* lithium selenide Li2Se (space group Fm-3m, no. 225): PET-OMat-S (machine-learned potential) Hill shear modulus 24.86 GPa, modulus of elasticity (Hill average) 61.57 GPa, single-crystal elastic constant C11 70.14 GPa, single-crystal elastic constant C12 23.83 GPa, single-crystal elastic constant C44 26.06 GPa, Poisson's ratio (Voigt–Reuss–Hill average) 0.239
* antiperovskite Ca3SnO (space group Pm-3m, no. 221): PBEsol Hill shear modulus 50.06 GPa, modulus of elasticity (Hill average) 117.5 GPa, single-crystal elastic constant C11 119.3 GPa, single-crystal elastic constant C12 30.29 GPa, single-crystal elastic constant C44 54.15 GPa
* Hg6SSe5 (space group R3, no. 146), on the lattice of Cd6SSe5: SevenNet-l3i5 (machine-learned potential) Hill shear modulus 10.47 GPa, modulus of elasticity (Hill average) 29.31 GPa, single-crystal elastic constant C11 63.53 GPa, single-crystal elastic constant C12 45.21 GPa, single-crystal elastic constant C13 38.01 GPa, single-crystal elastic constant C33 71.48 GPa
* Al3P2As (space group Imm2), on the lattice of Ga3P2As: MACE-MPA-0 (machine-learned potential) Hill shear modulus 42.66 GPa, modulus of elasticity (Hill average) 110.4 GPa, Poisson's ratio (Voigt–Reuss–Hill average) 0.294, longitudinal sound velocity v_l (polycrystalline) 7.264 km s⁻¹, shear sound speed (polycrystalline) 3.922 km s⁻¹, elastic Debye temperature θ_D 467.0 K
* cobalt nickel silicide CoNi3Si2 (space group Pmc2_1, no. 26): SevenNet-0 (machine-learned potential) Hill shear modulus 50.23 GPa, modulus of elasticity (Hill average) 137.8 GPa, Poisson's ratio (Voigt–Reuss–Hill average) 0.372, longitudinal sound velocity v_l (polycrystalline) 5.766 km s⁻¹, shear sound speed (polycrystalline) 2.606 km s⁻¹, elastic Debye temperature θ_D 394.7 K
* Sc3GaN4 (space group Pm-3m), on the lattice of Sc3InN4: PET-OMAD-S (machine-learned potential) Hill shear modulus 124.1 GPa, modulus of elasticity (Hill average) 294.4 GPa, single-crystal elastic constant C11 281.5 GPa, single-crystal elastic constant C12 93.54 GPa, single-crystal elastic constant C44 149.5 GPa, Poisson's ratio (Voigt–Reuss–Hill average) 0.186
* 2H-WS2: GFN1-xTB (tight binding) (remark: doubtful: it relaxed to a cell whose proportions differ from the given one's by over 8%) Hill shear modulus 36.80 GPa, modulus of elasticity (Hill average) 92.50 GPa, single-crystal elastic constant C11 204.9 GPa, single-crystal elastic constant C12 40.10 GPa, single-crystal elastic constant C13 15.31 GPa; vs observed: WS2 (P63/mmc): Young's modulus 302.4 GPa (monolayer)
* As (space group Pm-3m, no. 221): PET-MAD-S 1.6 (machine-learned potential) Hill shear modulus 27.76 GPa, modulus of elasticity (Hill average) 73.88 GPa, single-crystal elastic constant C11 159.0 GPa, single-crystal elastic constant C12 29.65 GPa, single-crystal elastic constant C44 14.45 GPa; vs observed: As (R-3m): Young's modulus 75.8 GPa
* hafnium platinum silicide HfPtSi2 (space group Pmmm, no. 47): PET-MAD-S 1.6 (machine-learned potential) (remark: doubtful) Hill shear modulus 56.21 GPa, modulus of elasticity (Hill average) 151.5 GPa, Poisson's ratio (Voigt–Reuss–Hill average) 0.347, longitudinal sound velocity v_l (polycrystalline) 4.556 km s⁻¹, shear sound speed (polycrystalline) 2.203 km s⁻¹, elastic Debye temperature θ_D 296.2 K
* Mg3PdCu8 intermetallic (space group P-4m2, no. 115): EAM (force field) Hill shear modulus 36.83 GPa, modulus of elasticity (Hill average) 100.1 GPa, single-crystal elastic constant C11 171.3 GPa, single-crystal elastic constant C12 82.47 GPa, single-crystal elastic constant C13 100.1 GPa, single-crystal elastic constant C33 155.6 GPa
* indium gallium antimonide In3GaSb4 (space group R3m, no. 160): PET-OMAD-S (machine-learned potential) Hill shear modulus 21.02 GPa, modulus of elasticity (Hill average) 54.08 GPa, single-crystal elastic constant C11 73.69 GPa, single-crystal elastic constant C12 26.87 GPa, single-crystal elastic constant C13 24.53 GPa, single-crystal elastic constant C33 80.39 GPa
* RhNiAl2 intermetallic (space group P4/mmm, no. 123): PET-OMat-S (machine-learned potential) Hill shear modulus 73.53 GPa, modulus of elasticity (Hill average) 193.1 GPa, single-crystal elastic constant C11 240.1 GPa, single-crystal elastic constant C12 125.3 GPa, single-crystal elastic constant C13 152.9 GPa, single-crystal elastic constant C33 208.6 GPa